Computed values

Task: estimate the r2SCAN+rVV10 result for AgLa₂Rh₄Sb₃ (P4̄m2).
Answer: density of electronic states g(E) within roughly 0.4 eV on either side of the Fermi level 0.569 states/eV per atom

Q: What does LDA give for a neutral hydrogen interstitial defect in Ca₂RuZn₃ (R3̄m) (24-atom cell)?
A: The density of electronic states g(E) within roughly 0.4 eV on either side of the Fermi level is 0.497 states/eV per atom.

Q: What does HSE12s give for Al₃Au₂Y₃ (P31m)?
A: The density of electronic states g(E) within roughly 0.4 eV on either side of the Fermi level is 0.514 states/eV per atom.

Q: What does BLYP give for MnNi (Pmma)?
A: The density of electronic states g(E) within roughly 0.4 eV on either side of the Fermi level is 1.438 states/eV per atom, the electron spin polarization in an energy window around EF is 12.37 % and the maximum spin magnetic moment on a single atom is 0.364 μ_B.

Task: estimate the HSE06 result for a neutral native indium interstitial in In₂NSc₆ (Fm3̄m) (36-atom cell).
Answer: density of electronic states g(E) within roughly 0.4 eV on either side of the Fermi level 0.684 states/eV per atom

Task: estimate the HISS result for a neutral silicon vacancy defect (site 1 of 2) in AsLa₈Si₅ (I4̄) (28-atom cell).
Answer: density of electronic states g(E) within roughly 0.4 eV on either side of the Fermi level 0.669 states/eV per atom

Task: estimate the r2SCAN+D3(BJ) result for Ti4VAl2C3 (R3m).
Answer: density of electronic states g(E) within roughly 0.4 eV on either side of the Fermi level 0.389 states/eV per atom

Task: estimate the r2SCAN+SOC result for a hafnium dopant on a calcium site in CaRuZn (C2/m) (1 in 12).
Answer: density of electronic states g(E) within roughly 0.4 eV on either side of the Fermi level 0.624 states/eV per atom

Q: What does HISS give for Ti5Mo3 (Pmm2)?
A: The density of electronic states g(E) within roughly 0.4 eV on either side of the Fermi level is 0.862 states/eV per atom.

Task: estimate the PBEsol+SOC result for Heusler Co₂FeGe (Fm3̄m).
Answer: density of electronic states g(E) within roughly 0.4 eV on either side of the Fermi level 1.124 states/eV per atom, maximum spin magnetic moment on a single atom 2.795 μ_B and maximum magnitude of the site-projected orbital moment 0.071 μ_B

Task: estimate the r2SCAN+rVV10 result for Ca substituting for Ni in LaNiO3 (R-3c) (1 in 8).
Answer: density of electronic states g(E) within roughly 0.4 eV on either side of the Fermi level 0.063 states/eV per atom, electron spin polarization in an energy window around EF 70.79 %, net spin magnetization integrated over the cell 6 μ_B and maximum spin magnetic moment on a single atom 1.390 μ_B

Q: What does LAK give for Hf₅PdSbTi (Pmm2)?
A: The density of electronic states g(E) within roughly 0.4 eV on either side of the Fermi level is 0.894 states/eV per atom.

Task: estimate the r2SCAN+rVV10 result for CsRbFeH4 (I-4m2).
Answer: density of electronic states g(E) within roughly 0.4 eV on either side of the Fermi level 0.628 states/eV per atom, electron spin polarization in an energy window around EF -90.82 % and maximum spin magnetic moment on a single atom 2.189 μ_B

Task: estimate the PBEsol result for a neutral rhodium vacancy defect in Cu₅Rh (Cmmm) (36-atom cell).
Answer: density of electronic states g(E) within roughly 0.4 eV on either side of the Fermi level 0.517 states/eV per atom

Q: What does rev-vdW-DF2 give for an antimony dopant on a silicon site (site 5 of 5) in ordered RuGe₀.₁₂₅Si₀.₈₇₅ (P4/mmm) (14.3% Sb)?
A: The density of electronic states g(E) within roughly 0.4 eV on either side of the Fermi level is 0.294 states/eV per atom.

Q: What does BEEF-vdW give for a neutral Ga vacancy in Hf5Ga2N3 (R-3m) (40-atom cell)?
A: The density of electronic states g(E) within roughly 0.4 eV on either side of the Fermi level is 0.413 states/eV per atom.

Task: estimate the r2SCAN result for a platinum dopant on a cobalt site in CoNb₂Si₂ (C2/m) (1 in 6).
Answer: density of electronic states g(E) within roughly 0.4 eV on either side of the Fermi level 0.496 states/eV per atom

Task: estimate the r2SCAN+SOC result for a carbon dopant on a nitrogen site (site 1 of 4) in Hf₃N₇Ti₄ (R3̄m) (14.3% C).
Answer: density of electronic states g(E) within roughly 0.4 eV on either side of the Fermi level 0.341 states/eV per atom

Q: What does TM give for a cadmium dopant on a gallium site (site 1 of 3) in Au₃Ca₂Ga₄In (P4̄m2) (12.5% Cd)?
A: The density of electronic states g(E) within roughly 0.4 eV on either side of the Fermi level is 0.417 states/eV per atom.

Task: estimate the r2SCAN+rVV10 result for yttrium dicarbide (C2/m).
Answer: density of electronic states g(E) within roughly 0.4 eV on either side of the Fermi level 0.113 states/eV per atom

Task: estimate the PBEsol result for a neutral nickel vacancy defect in ordered Hf₀.₅Zr₀.₅Ni₂ (F4̄3m) (24-atom cell).
Answer: density of electronic states g(E) within roughly 0.4 eV on either side of the Fermi level 0.935 states/eV per atom

Q: What does HISS+SOC give for a neutral tellurium vacancy defect (site 1 of 3) in a sheet of PdPtSeTe₃ (24-atom cell)?
A: The density of electronic states g(E) within roughly 0.4 eV on either side of the Fermi level is 0.294 states/eV per atom.

Q: What does optB86b-vdW give for anti-rutile dititanium nitride?
A: The density of electronic states g(E) within roughly 0.4 eV on either side of the Fermi level is 0.523 states/eV per atom.

Q: What does r2SCAN give for a niobium dopant on a titanium site (site 2 of 2) in N₂PSnTi₄ (P6̄m2) (1 in 16)?
A: The density of electronic states g(E) within roughly 0.4 eV on either side of the Fermi level is 0.521 states/eV per atom.

Measurements on Co2GaMn (Fm-3m) find an ordered moment of 3 μB (L21, for Mn).
Task: estimate the r2SCAN+rVV10 result for Heusler Co₂GaMn.
Answer: density of electronic states g(E) within roughly 0.4 eV on either side of the Fermi level 0.763 states/eV per atom, electron spin polarization in an energy window around EF 11.43 % and maximum spin magnetic moment on a single atom 2.974 μ_B

Q: What does r2SCAN give for a hafnium dopant on a tungsten site in MnRu₂W (Fm3̄m) (1 in 8)?
A: The density of electronic states g(E) within roughly 0.4 eV on either side of the Fermi level is 0.420 states/eV per atom, the electron spin polarization in an energy window around EF is 53.44 %, the net spin magnetization integrated over the cell is 37.33 μ_B and the maximum spin magnetic moment on a single atom is 3.843 μ_B.

Q: What does TPSS give for ordered Zr₀.₂₅Ti₀.₇₅N (Cmmm)?
A: The density of electronic states g(E) within roughly 0.4 eV on either side of the Fermi level is 0.420 states/eV per atom.

Task: estimate the r2SCAN result for a germanium dopant on a silicon site (next to 7 Hf, 1 Ni and 1 Si) in Hf₃NiSi₃ (C2/m) (1 in 18).
Answer: density of electronic states g(E) within roughly 0.4 eV on either side of the Fermi level 0.413 states/eV per atom

Task: estimate the r2SCAN result for a selenium dopant on a palladium site in hexagonal palladium monotelluride (1 in 16).
Answer: density of electronic states g(E) within roughly 0.4 eV on either side of the Fermi level 0.521 states/eV per atom

Task: estimate the PBEsol result for AgNbS₂Se (Cmc2₁).
Answer: density of electronic states g(E) within roughly 0.4 eV on either side of the Fermi level 0.153 states/eV per atom and mixing energy relative to AgNbSe₃ and AgNbS₃ in the Cmcm structure -2.279 meV per atom

Task: estimate the rev-vdW-DF2 result for an indium dopant on an iridium site in D019 Ir₃Mo (1 in 18).
Answer: density of electronic states g(E) within roughly 0.4 eV on either side of the Fermi level 0.706 states/eV per atom

Q: What does PBEsol give for a thallium dopant on an aluminum site (12-fold site) in epsilon-Al₈Fe₅ (1 in 16)?
A: The density of electronic states g(E) within roughly 0.4 eV on either side of the Fermi level is 0.540 states/eV per atom, the electron spin polarization in an energy window around EF is -50.27 %, the net spin magnetization integrated over the cell is 14.92 μ_B and the maximum spin magnetic moment on a single atom is 1.827 μ_B.